- W₃NaO₉ (space group P-3m1), substrate: LaAlO3(001): DFT-r2SCAN ε_misfit (best simple match, cubic LaAlO₃(001)) 0.9 %, minimum matching area on cubic LaAlO₃(001) (misfit ≤ 2%) 43 Å²